Computed values

solid cobalt in P63/mmc, etch reaction Co(s) + 2 HCl(g) + NH3(g) → CoCl2(NH3)(g) + H2(g); rev-vdW-DF2//r²SCAN+rVV10 (remark: only r2SCAN+rVV10 has a lab check's verdict); overall reaction energy per atom removed 0.36 eV
ZnSe in F-43m, Li on Zn's site at the coherent twin boundary on (111), a rotation twin, charge -1; HSE06 on r²SCAN geometries (remark: not checked against measurements); segregation energy (on the site nearest the fault plane, negative if bound, from the side of the polar fault on which the guest's energy is lower) -0.001 eV
Si dangling bond bonded to two O atoms and one Si atom near the interface between SiO2 and Si(110), 1.4 Å into the amorphous SiO2 from interface 1, total charge 0, reaction: Si• + NH3 → Si-NH2 + H; r²SCAN+rVV10 + transition-state theory with a kT/h prefactor (remark: one path at one site in one model; the released atom ends up bonded, not free; an end point may not be fully relaxed; more than one step, with one saddle converged; not checked against measurements); log10 of the zero-point-corrected forward rate per second (at 125 °C) 10.8; log10 of the zero-point-corrected forward rate per second (at 400 °C) 11.9
hexagonal wurtzite AlN containing indium on 8.33% of cation sites, arranged as whole columns along [0001], Al44In4N48 cell at its equilibrium lattice parameters; LDA (remark: the same calculation in r2SCAN+rVV10 missed its lab check); optical permittivity perpendicular to c 4.66; optical permittivity along c 4.88
MoO(NH3)Cl2(ad) → MoO(HCl)(NH2)Cl(ad) step on the Mo/N termination of β-Mo2N(001); r²SCAN+rVV10//rev-vdW-DF2 (remark: this method puts whole depositions too far uphill); reaction energy (each species adsorbed separately) 1.57 eV
gas-phase F-loss channel [C2F2]⁺ → [C2F]⁺ + F, parent molecule: difluoroacetylene; ωB97M-V//ωB97X-D3(BJ) (remark: not checked against measurements); dissociation energy at 0 K 5.50 eV
CH3CH2CHC* on Al/Ni-terminated NiAl(110); rev-vdW-DF2; net Bader charge on the adsorbate -1.26 e; work function change on adsorption (one adsorbate per 0.94 nm²) -0.47 eV; highest harmonic wavenumber of the adsorbate 3012 cm-1
O_i defect in amorphous In-Zn oxide, cation ratio In:Zn = 1:2, at a site where it rests at charge 0 as a peroxide ion, with O bonded to Zn at 1.97 Å, Zn at 2.08 Å, and O bonded to In at 2.13 Å, In at 2.23 Å, Zn at 2.42 Å, Fermi level at the conduction band minimum, against ½O2; HSE06 (remark: a learned potential made the glass; not checked against measurements, and a related check on crystals missed; a single hole may be bound too weakly; one site in one model); formation energy (charge -1) 0.95 eV
polar orthorhombic (Pca21) HfO2 with In on 6.25% of the cation sites and Nb on 6.25% of the cation sites, fully relaxed, single Hf28In2Nb2O64 SQS; LDA; mean static permittivity (at fixed strain) 21.9; static permittivity along the long axis a (at fixed strain) 19.7; static permittivity along b (at fixed strain) 24.3; static permittivity along the polar axis c (at fixed strain) 21.8
clean (010) facet of β-Ga2O3, reaction GaCl3(TMEDA)* + 3 H* (on O) → Ga vacancy holding 3 H + GaCl3(TMEDA)(g) (TMEDA = tetramethylethylenediamine) at a top Ga atom (originally bonded to 3 O), periodic surface cell, 1.37 nm² in area; HSE06-D3(BJ)//r²SCAN+rVV10 (remark: not checked against measurements; a state may be metastable; the surface is metastable, as it has a lower form); desorption energy of the etch product 3.02 eV
CdMo6S8 in R-3, r2SCAN structure; PBEsol; ballistic conductance per area (across the (0001) plane) 0.247 ×10¹⁵ S/m²; ballistic conductance per area (across the (10-10) plane) 0.224 ×10¹⁵ S/m²; ballistic conductance per area (across the (11-20) plane) 0.223 ×10¹⁵ S/m²; ballistic conductance per area (across the (10-11) plane) 0.243 ×10¹⁵ S/m²
α-cristobalite SiO2(101) with 4.9 single silanols per nm², reaction O-Zr(NMe2)3* + H2O + H2O → O-Zr(NMe2)2(OH)* + HNMe2 + H2O (co-reactant's ligand exchange; following O-H* + Zr(NMe2)4 → O-Zr(NMe2)3* + HNMe2; the grafted Zr is bonded to one O and one OH of the surface), 1.63 nm² cell; HSE06-D3(BJ)//r²SCAN+rVV10 (remark: r2SCAN+rVV10 missed its lab check on barriers; a barrierless path may exist); activation barrier (from the adsorbed state) 0.26 eV; transition-state energy (relative to the separated reactants) -0.87 eV; reverse barrier (from the adsorbed products) 0.65 eV; overall barrier (largest rise from any state to a later one, desorption included) 0.96 eV
the aqueous cleavage of the Si-O bond of Si(OH)2F-OSiH3 (a cluster model of SiO2) by acid hydrolysis with H3O⁺, 6 further explicit waters, etchant at 1 mol/L, associative path; LC-ωPBE-D3(BJ)/SMD//B3LYP-D4 (remark: this method missed its lab check; probably too high, as the hydronium must stay beside the bond); Gibbs energy of the reactant complex relative to the separated reactants (25 °C) 20.3 kJ/mol; Gibbs energy of the first transition state relative to the separated reactants (Si-O forms, 25 °C) 59.5 kJ/mol; Gibbs energy of the first intermediate relative to the separated reactants (adduct, 25 °C) 41.6 kJ/mol; Gibbs energy of the second intermediate relative to the separated reactants (adduct, 25 °C) 64.0 kJ/mol; Gibbs energy of the third intermediate relative to the separated reactants (adduct, 25 °C) 66.9 kJ/mol; Gibbs energy of the fourth transition state relative to the separated reactants (Si-O breaks, 25 °C) 70.2 kJ/mol
the reaction CH2C(CH)OH* → CH2C(CH)O* + H* on Cu(111); RPBE//rev-vdW-DF2; activation barrier from the adsorbed reactant 1.46 eV
Ni:HfO2 in the non-polar Pbcn phase, with Ni on 3.12% of cation sites and compensating V_O on 1.56% of O sites, fully relaxed, single Hf31NiO63 SQS; HSE06 on r²SCAN+rVV10 geometries (remark: not checked against measurements); energy relative to the polar Pca21 phase 9.8 meV per formula unit
wurtzite AlN co-doped with Zn (8.33% of cation sites) and Si (8.33% of cation sites), (0001)-oriented film at +1% biaxial strain, single Al40Zn4Si4N48 special quasirandom structure; r²SCAN+rVV10 (remark: not checked against measurements); lattice constant a 3.132 Å; lattice constant c 4.959 Å